DFT results

| formula | space group | functional | result |
|---|---|---|---|
| AgCuSr | I-4m2 | DFT (r2SCAN) | colour CIELAB (L*) 84; colour CIELAB (a*) -2; colour CIELAB (b*) 5; colour CIELAB (C*) 5 |
| F6NbSr | R-3m | DFT (r2SCAN) | mean electron mass 7.80 electron masses |
| AgAu2Ca2Zn | Ibam | DFT (r2SCAN) | reflectance (450 nm) 64 %; reflectance (550 nm) 67 %; reflectance (633 nm) 67 %; reflectance (650 nm) 66 % |
| C14H10CuN2O11Sr | P-1 | r2SCAN+rVV10 | nearest neighbours (O–H) 0.97 Å; nearest neighbours (C–H) 1.08 Å; nearest neighbours (C–O) 1.23 Å; nearest neighbours (C–N) 1.33 Å; nearest neighbours (C–C) 1.38 Å; nearest neighbours (Cu–N) 1.89 Å |